Relaxed structures from a DFT study of Te on Sb's site at the Sb core of the 30° Shockley partial in GaSb (F-43m)

They can include metastable forms and reference structures, such as a clean host or a free molecule. Learned potentials proposed many of the starting structures, and made any amorphous part.

The defect in the dipole's cell (Ga288Sb287Te, charge +1), relaxed in r2SCAN:
576
Lattice="23.1983 -21.2788 1.0439 21.9976 21.2788 -0.9209 0 0 17.3492" pbc="T T T"
Sb 13.519 10.188 -0.384
Ga 31.074 11.064 -0.315
Sb 18.613 6.64 -0.195
Sb 26.132 6.622 -0.163
Ga 21.124 7.513 -0.161
Ga 28.626 7.502 -0.223
Sb 21.09 10.168 -0.175
Sb 28.593 10.154 -0.228
Ga 23.597 11.046 -0.171
Ga 16.05 11.057 -0.246
Sb 16.07 13.72 -0.218
Ga 26.094 14.586 -0.165
Sb 23.712 3.082 -0.077
Ga 18.684 3.987 -0.123
Ga 26.205 3.969 -0.105
Sb 23.594 13.703 -0.134
Ga 18.595 14.595 -0.144
Sb 26.118 17.244 -0.087
Sb 18.656 17.253 -0.056
Ga 21.177 18.151 -0.028
Ga 16.473 0.45 0.061
Ga 23.832 0.43 0.053
Sb 14.028 -0.485 0.153
Ga 14.04 -3.151 0.304
Ga 29.065 -3.097 0.265
Sb 31.691 -7.501 0.435
Sb 34.226 -3.877 0.434
Ga 11.608 -6.828 0.498
Ga 34.21 -6.562 0.537
Sb 11.627 -4.212 0.505
Sb 9.078 -7.581 0.638
Ga 6.607 -3.135 0.766
Ga 36.773 -3.036 0.929
Sb 6.639 -0.444 0.956
Ga 4.196 0.474 1.041
Sb 44.592 -0.46 1.18
Ga 42.116 0.446 1.245
Sb 4.553 3.117 1.294
Sb 36.932 -0.391 1.405
Ga 7.082 4.02 1.449
Sb 7.185 6.674 1.472
Ga 37.315 4.056 1.622
Sb 37.352 6.694 1.657
Ga 9.724 7.517 1.713
Sb 34.831 3.219 1.825
Ga 32.361 7.563 1.797
Sb 32.341 10.203 1.825
Ga 12.26 11.103 1.758
Sb 12.39 3.038 1.876
Sb 14.822 6.643 1.871
Sb 29.888 6.633 1.936
Sb 17.316 10.18 1.937
Ga 27.342 11.034 1.95
Sb 10.37 -0.677 2.012
Ga 14.899 3.987 1.958
Ga 29.949 3.978 2.005
Sb 22.379 6.624 2.017
Ga 17.343 7.523 1.96
Ga 24.88 7.503 2.006
Sb 24.844 10.156 1.994
Ga 19.833 11.055 1.991
Sb 19.841 13.712 2.028
Sb 27.331 13.686 1.983
Ga 22.352 14.595 2.046
Sb 32.519 -0.437 2.132
Sb 19.948 3.091 2.07
Sb 27.465 3.086 2.067
Ga 22.45 3.971 2.079
Sb 22.4 17.252 2.134
Ga 24.905 18.149 2.11
Sb 25.133 -0.456 2.212
Ga 20.102 0.443 2.244
Ga 27.625 0.433 2.169
Ga 22.759 -17.263 2.349
Sb 17.615 -0.451 2.292
Ga 12.745 0.419 2.27
Sb 20.259 -18.167 2.381
Sb 22.826 -14.609 2.429
Ga 25.333 -13.719 2.443
Ga 22.828 -6.641 2.44
Sb 22.77 -3.987 2.371
Ga 17.757 -3.104 2.396
Ga 25.273 -3.108 2.375
Ga 17.845 -13.707 2.494
Sb 17.85 -11.058 2.52
Sb 25.364 -11.063 2.473
Ga 20.347 -10.175 2.473
Ga 27.879 -10.185 2.521
Sb 20.327 -7.523 2.456
Sb 27.876 -7.527 2.494
Ga 15.314 -6.663 2.535
Sb 15.275 -4.009 2.483
Sb 30.352 -3.979 2.478
Ga 32.862 -3.053 2.53
Ga 30.391 -6.638 2.577
Ga 10.338 -3.271 2.615
Sb 32.942 -11.086 2.69
Ga 12.848 -10.221 2.659
Sb 12.834 -7.578 2.691
Sb 35.478 -7.497 2.741
Ga 34.808 0.707 2.661
Ga 7.824 -6.716 2.824
Sb 7.84 -4.07 2.883
Ga 38.012 -6.652 2.984
Ga 8.121 0.448 3.006
Sb 38.064 -3.991 3.07
Ga 40.612 -3.127 3.166
Sb 3.045 -0.46 3.22
Ga 0.571 0.455 3.283
Sb 40.887 -0.472 3.399
Ga 38.42 0.394 3.502
Sb 8.448 3.061 3.54
Sb 38.537 3.086 3.733
Ga 36.11 7.559 3.845
Ga 11.01 3.902 3.946
Sb 11.004 6.587 3.906
Ga 33.626 4.171 3.985
Sb 33.589 6.778 3.979
Ga 13.527 7.511 4.013
Sb 13.521 10.187 3.955
Ga 31.093 11.053 4.019
Sb 18.605 6.632 4.146
Ga 28.637 7.515 4.111
Sb 28.599 10.166 4.108
Ga 16.046 11.066 4.093
Sb 16.061 13.731 4.124
Sb 16.162 3.09 4.172
Sb 31.209 3.09 4.158
Ga 18.678 3.977 4.22
Ga 26.208 3.968 4.23
Sb 26.143 6.623 4.171
Ga 21.118 7.51 4.178
Sb 21.09 10.166 4.161
Ga 23.597 11.048 4.166
Sb 23.603 13.706 4.201
Ga 18.586 14.598 4.201
Ga 26.107 14.591 4.17
Sb 26.155 17.252 4.246
Ga 31.277 0.409 4.311
Sb 23.716 3.085 4.258
Sb 18.638 17.255 4.296
Ga 21.156 18.151 4.316
Sb 21.396 -0.451 4.398
Sb 28.807 -0.457 4.393
Ga 16.302 0.445 4.431
Ga 23.883 0.434 4.374
Sb 23.999 -18.16 4.506
Ga 26.519 -17.254 4.531
Ga 21.511 -3.103 4.53
Ga 19.018 -17.27 4.57
Sb 19.08 -14.613 4.643
Sb 26.591 -14.6 4.612
Ga 21.577 -13.722 4.607
Sb 21.595 -11.065 4.638
Ga 24.1 -10.181 4.638
Sb 24.086 -7.527 4.619
Ga 26.597 -6.651 4.647
Ga 19.075 -6.645 4.627
Sb 19.019 -3.992 4.563
Sb 26.543 -3.997 4.568
Ga 14.013 -3.131 4.647
Ga 29.049 -3.101 4.609
Sb 13.801 -0.48 4.553
Ga 29.112 -13.722 4.688
Sb 29.156 -11.058 4.702
Ga 16.603 -10.181 4.7
Sb 16.582 -7.532 4.69
Sb 14.117 -11.086 4.793
Ga 31.68 -10.173 4.832
Sb 31.697 -7.498 4.771
Ga 11.547 -6.656 4.846
Sb 34.246 -3.879 4.768
Ga 34.219 -6.563 4.871
Sb 11.525 -3.984 4.861
Sb 9.071 -7.576 4.975
Ga 6.666 -3.149 5.101
Ga 36.816 -3.08 5.245
Sb 6.913 -0.48 5.212
Ga 34.898 0.7 5.174
Ga 4.413 0.453 5.335
Sb 44.507 -0.458 5.551
Ga 42.028 0.449 5.632
Sb 4.593 3.11 5.631
Sb 37.182 -0.462 5.688
Ga 7.129 3.989 5.697
Sb 7.193 6.65 5.806
Ga 37.343 4.061 5.917
Sb 37.362 6.698 5.991
Ga 9.723 7.51 6.031
Sb 34.874 3.199 6.074
Ga 12.258 11.105 6.094
Sb 12.327 3.027 6.2
Sb 14.805 6.623 6.211
Ga 32.353 7.574 6.182
Sb 32.338 10.21 6.184
Ga 14.854 3.958 6.3
Ga 29.939 3.982 6.304
Sb 29.881 6.637 6.276
Ga 17.328 7.511 6.297
Ga 24.882 7.501 6.339
Sb 17.311 10.171 6.27
Sb 24.843 10.154 6.33
Ga 19.83 11.047 6.327
Ga 27.341 11.029 6.289
Sb 27.325 13.68 6.327
Sb 32.747 -0.379 6.413
Sb 19.953 3.092 6.407
Sb 27.457 3.086 6.407
Ga 22.454 3.971 6.416
Sb 22.381 6.624 6.352
Sb 19.845 13.705 6.361
Ga 22.355 14.593 6.378
Ga 24.914 18.153 6.432
Ga 20.129 0.442 6.54
Sb 22.409 17.251 6.459
Sb 17.648 -0.455 6.562
Sb 25.097 -0.46 6.579
Ga 27.575 0.432 6.552
Sb 20.247 -18.164 6.722
Ga 22.754 -17.262 6.688
Sb 22.766 -3.99 6.714
Ga 17.758 -3.108 6.721
Ga 25.268 -3.111 6.717
Sb 22.824 -14.607 6.768
Ga 17.852 -13.703 6.826
Ga 25.331 -13.713 6.782
Sb 25.367 -11.057 6.809
Ga 20.349 -10.174 6.813
Sb 20.325 -7.522 6.8
Sb 27.887 -7.518 6.83
Ga 22.826 -6.643 6.782
Sb 15.278 -4.013 6.803
Sb 30.376 -3.957 6.809
Ga 12.57 0.419 6.766
Sb 17.852 -11.055 6.86
Ga 27.883 -10.178 6.86
Ga 15.32 -6.667 6.861
Ga 30.405 -6.621 6.91
Ga 32.891 -3.014 6.852
Sb 32.944 -11.092 7.025
Ga 12.848 -10.226 6.961
Sb 12.838 -7.585 6.957
Sb 35.473 -7.496 7.083
Ga 10.306 -3.264 7.138
Ga 7.818 -6.73 7.168
Ga 38.003 -6.647 7.335
Sb 7.818 -4.09 7.256
Sb 38.044 -3.984 7.438
Ga 40.587 -3.114 7.517
Sb 3.102 -0.454 7.475
Ga 7.942 0.478 7.496
Ga 0.626 0.457 7.559
Sb 10.291 -0.671 7.748
Sb 40.764 -0.451 7.794
Ga 38.277 0.485 7.941
Sb 8.395 3.09 7.884
Sb 38.51 3.143 8.083
Sb 10.988 6.586 8.238
Ga 36.107 7.564 8.18
Ga 10.976 3.902 8.278
Ga 33.641 4.007 8.296
Sb 33.624 6.665 8.304
Ga 13.513 7.509 8.347
Sb 13.519 10.185 8.289
Sb 28.592 10.153 8.447
Ga 16.046 11.057 8.428
Ga 31.074 11.063 8.361
Sb 16.174 3.088 8.501
Sb 31.176 3.118 8.484
Sb 18.61 6.639 8.48
Sb 26.131 6.621 8.511
Ga 21.122 7.512 8.514
Ga 28.626 7.501 8.452
Sb 21.088 10.166 8.499
Ga 23.595 11.044 8.504
Sb 16.07 13.72 8.456
Sb 23.592 13.701 8.54
Ga 18.594 14.596 8.531
Ga 26.091 14.583 8.508
Ga 31.405 0.476 8.555
Sb 23.71 3.082 8.599
Ga 18.678 3.986 8.552
Ga 26.204 3.969 8.57
Sb 26.117 17.24 8.586
Sb 18.656 17.254 8.618
Ga 21.177 18.152 8.645
Sb 21.341 -0.452 8.749
Sb 28.913 -0.448 8.69
Ga 23.831 0.429 8.728
Ga 16.466 0.451 8.735
Sb 24.007 -18.161 8.836
Ga 26.524 -17.259 8.848
Sb 14.023 -0.482 8.825
Ga 19.016 -17.266 8.913
Sb 26.597 -14.605 8.94
Ga 21.576 -13.721 8.946
Sb 19.004 -3.989 8.902
Sb 26.555 -3.989 8.903
Ga 21.497 -3.103 8.869
Ga 29.065 -3.097 8.94
Sb 19.076 -14.609 8.983
Ga 29.12 -13.731 9.01
Sb 21.6 -11.065 8.976
Sb 29.157 -11.066 9.038
Ga 16.591 -10.186 9.038
Ga 24.105 -10.179 8.976
Sb 16.566 -7.534 9.031
Sb 24.095 -7.524 8.956
Ga 19.06 -6.643 8.967
Ga 26.606 -6.646 8.983
Ga 14.037 -3.146 8.98
Sb 14.094 -11.065 9.132
Sb 31.691 -7.5 9.11
Sb 34.227 -3.876 9.109
Ga 31.679 -10.176 9.163
Ga 11.609 -6.832 9.174
Ga 34.21 -6.561 9.211
Sb 11.629 -4.218 9.181
Sb 9.078 -7.584 9.313
Ga 6.604 -3.137 9.441
Ga 36.773 -3.035 9.603
Sb 6.643 -0.457 9.598
Ga 4.208 0.479 9.714
Sb 44.59 -0.46 9.85
Ga 42.116 0.447 9.918
Sb 4.561 3.119 9.975
Ga 7.111 3.994 10.041
Sb 36.933 -0.39 10.08
Sb 7.179 6.652 10.151
Ga 37.316 4.055 10.295
Sb 37.353 6.694 10.331
Ga 9.714 7.508 10.363
Ga 12.258 11.102 10.429
Sb 12.364 3.045 10.508
Sb 34.831 3.219 10.499
Sb 14.816 6.639 10.539
Ga 32.361 7.562 10.472
Sb 32.341 10.202 10.5
Ga 14.872 3.981 10.627
Sb 29.888 6.633 10.611
Ga 17.336 7.52 10.633
Sb 17.314 10.178 10.61
Ga 27.342 11.033 10.624
Sb 10.374 -0.681 10.673
Sb 19.944 3.091 10.745
Sb 27.465 3.085 10.741
Ga 29.949 3.977 10.68
Sb 22.377 6.623 10.691
Ga 24.879 7.502 10.681
Sb 24.843 10.155 10.668
Ga 19.831 11.053 10.665
Sb 19.839 13.711 10.703
Sb 27.33 13.685 10.657
Ga 22.35 14.593 10.72
Sb 32.519 -0.437 10.807
Ga 27.624 0.432 10.844
Ga 22.447 3.97 10.755
Sb 22.396 17.25 10.807
Ga 24.901 18.144 10.78
Sb 25.133 -0.457 10.887
Ga 12.738 0.438 10.936
Ga 20.101 0.443 10.919
Ga 22.759 -17.264 11.018
Sb 22.77 -3.988 11.046
Ga 25.273 -3.108 11.05
Sb 17.613 -0.45 10.964
Sb 20.259 -18.167 11.054
Sb 22.828 -14.61 11.103
Ga 25.337 -13.722 11.112
Sb 25.365 -11.066 11.147
Ga 20.348 -10.176 11.147
Sb 20.328 -7.523 11.131
Ga 22.828 -6.641 11.115
Ga 17.756 -3.104 11.071
Ga 17.845 -13.707 11.168
Sb 17.851 -11.058 11.194
Ga 27.881 -10.19 11.196
Sb 27.877 -7.531 11.17
Ga 15.313 -6.663 11.211
Sb 15.274 -4.008 11.157
Sb 30.352 -3.98 11.153
Ga 32.862 -3.054 11.205
Ga 12.848 -10.222 11.335
Ga 30.391 -6.639 11.252
Ga 10.337 -3.27 11.287
Ga 34.809 0.706 11.335
Sb 32.942 -11.093 11.361
Sb 12.834 -7.579 11.368
Sb 35.477 -7.499 11.415
Ga 7.824 -6.719 11.499
Sb 7.841 -4.074 11.555
Ga 8.119 0.446 11.642
Ga 38.011 -6.652 11.657
Sb 38.064 -3.991 11.745
Ga 40.612 -3.127 11.841
Sb 3.036 -0.465 11.88
Ga 0.565 0.454 11.955
Sb 40.887 -0.472 12.072
Ga 38.42 0.393 12.177
Sb 8.445 3.059 12.191
Sb 38.537 3.085 12.407
Ga 36.11 7.558 12.52
Ga 11.003 3.902 12.592
Sb 11.001 6.585 12.563
Sb 13.52 10.185 12.627
Ga 33.626 4.17 12.66
Sb 33.589 6.777 12.654
Ga 13.525 7.509 12.68
Ga 31.093 11.052 12.694
Sb 16.153 3.09 12.838
Sb 31.209 3.09 12.832
Sb 18.603 6.631 12.818
Sb 26.143 6.623 12.846
Ga 28.636 7.515 12.786
Sb 21.089 10.165 12.835
Sb 28.598 10.166 12.783
Ga 23.596 11.047 12.841
Ga 16.044 11.064 12.767
Sb 16.06 13.729 12.799
Ga 26.106 14.589 12.843
Sb 23.716 3.085 12.932
Ga 18.671 3.976 12.894
Ga 26.207 3.968 12.905
Ga 21.116 7.509 12.852
Sb 23.602 13.705 12.875
Ga 18.585 14.597 12.875
Sb 26.15 17.25 12.918
Ga 23.883 0.434 13.048
Ga 31.277 0.408 12.986
Sb 18.636 17.254 12.97
Ga 21.155 18.15 12.991
Sb 21.396 -0.451 13.072
Sb 28.807 -0.457 13.068
Ga 16.3 0.446 13.104
Sb 23.987 -18.162 13.182
Ga 19.018 -17.271 13.243
Ga 26.503 -17.256 13.183
Sb 19.02 -3.992 13.236
Sb 26.543 -3.997 13.242
Ga 21.511 -3.103 13.205
Sb 13.798 -0.479 13.214
Sb 19.079 -14.614 13.317
Sb 26.587 -14.603 13.287
Ga 21.577 -13.722 13.279
Sb 21.595 -11.066 13.313
Ga 24.1 -10.181 13.311
Sb 24.086 -7.527 13.293
Ga 26.597 -6.651 13.321
Ga 19.075 -6.645 13.301
Ga 14.011 -3.13 13.32
Ga 29.049 -3.101 13.284
Ga 29.112 -13.732 13.351
Sb 29.156 -11.067 13.382
Ga 16.603 -10.182 13.374
Sb 16.582 -7.533 13.364
Sb 31.697 -7.502 13.446
Sb 34.245 -3.88 13.443
Sb 14.118 -11.087 13.469
Ga 31.68 -10.178 13.5
Ga 11.546 -6.654 13.522
Ga 34.218 -6.565 13.544
Sb 11.523 -3.981 13.534
Sb 9.072 -7.577 13.65
Ga 6.662 -3.157 13.771
Sb 6.893 -0.477 13.847
Ga 34.898 0.7 13.848
Ga 36.815 -3.08 13.919
Ga 4.389 0.438 14.001
Sb 44.504 -0.46 14.225
Ga 42.026 0.448 14.307
Sb 4.552 3.095 14.304
Ga 7.064 3.993 14.28
Sb 37.181 -0.463 14.363
Sb 7.193 6.645 14.488
Ga 37.343 4.06 14.592
Sb 34.874 3.198 14.749
Sb 37.362 6.697 14.665
Ga 9.728 7.505 14.687
Ga 12.258 11.101 14.766
Sb 12.326 3.019 14.85
Sb 14.806 6.624 14.881
Sb 29.881 6.637 14.95
Ga 32.353 7.573 14.857
Sb 17.311 10.17 14.944
Sb 32.339 10.21 14.859
Ga 14.86 3.96 14.975
Ga 29.939 3.982 14.979
Sb 22.381 6.624 15.026
Ga 17.331 7.511 14.971
Ga 24.883 7.502 15.013
Sb 24.843 10.155 15.005
Ga 19.831 11.046 15.001
Ga 27.341 11.03 14.964
Sb 19.844 13.704 15.035
Sb 27.325 13.682 15.001
Sb 32.747 -0.379 15.087
Sb 19.953 3.092 15.079
Sb 27.457 3.086 15.081
Ga 22.454 3.971 15.09
Ga 22.355 14.591 15.052
Sb 22.406 17.249 15.134
Ga 24.912 18.147 15.107
Sb 17.648 -0.455 15.234
Ga 20.129 0.443 15.214
Ga 27.575 0.432 15.226
Sb 25.097 -0.46 15.253
Sb 20.242 -18.165 15.399
Ga 22.748 -17.262 15.364
Sb 22.82 -14.607 15.443
Sb 22.767 -3.99 15.389
Ga 17.759 -3.108 15.395
Ga 25.268 -3.11 15.391
Ga 12.592 0.419 15.437
Ga 17.852 -13.704 15.5
Ga 25.326 -13.711 15.451
Sb 17.852 -11.055 15.535
Sb 25.364 -11.056 15.484
Ga 20.349 -10.174 15.487
Ga 27.881 -10.177 15.533
Sb 20.325 -7.522 15.474
Sb 27.886 -7.517 15.504
Ga 15.32 -6.667 15.535
Ga 22.825 -6.643 15.456
Sb 15.279 -4.013 15.476
Sb 30.376 -3.958 15.484
Ga 32.89 -3.015 15.527
Ga 12.848 -10.226 15.636
Sb 12.838 -7.584 15.631
Ga 30.404 -6.623 15.584
Sb 32.942 -11.095 15.698
Sb 35.471 -7.499 15.758
Ga 7.819 -6.729 15.843
Ga 10.305 -3.256 15.811
Sb 7.818 -4.083 15.929
Ga 38.002 -6.649 16.009
Sb 38.043 -3.985 16.113
Ga 40.586 -3.115 16.192
Sb 3.096 -0.46 16.151
Ga 7.916 0.376 16.157
Ga 0.62 0.454 16.235
Sb 10.308 -0.656 16.436
Sb 40.763 -0.452 16.47
Ga 38.277 0.484 16.616
Te 8.396 3.084 16.554
Sb 38.508 3.142 16.759
Sb 10.986 6.619 16.918
Ga 36.107 7.564 16.855
Ga 11.132 3.957 16.984
Ga 33.641 4.007 16.971
Sb 33.625 6.664 16.978
Ga 13.533 7.513 17.024
Ga 31.405 0.476 17.23
Sb 16.18 3.088 17.174
Sb 31.175 3.119 17.158
Sb 21.342 -0.452 17.423
Sb 28.913 -0.448 17.364
Sb 24 -18.163 17.513
Ga 26.511 -17.249 17.525
Ga 21.498 -3.103 17.543
Ga 19.014 -17.266 17.59
Sb 26.588 -14.598 17.615
Ga 21.574 -13.72 17.622
Sb 24.094 -7.523 17.63
Ga 19.06 -6.643 17.641
Sb 19.004 -3.989 17.576
Sb 26.554 -3.987 17.577
Sb 19.074 -14.609 17.659
Ga 29.109 -13.728 17.684
Sb 21.599 -11.064 17.651
Sb 29.155 -11.064 17.712
Ga 16.591 -10.186 17.713
Ga 24.103 -10.178 17.651
Sb 16.566 -7.533 17.705
Ga 26.605 -6.644 17.656
Sb 14.094 -11.065 17.806
Ga 31.679 -10.177 17.838
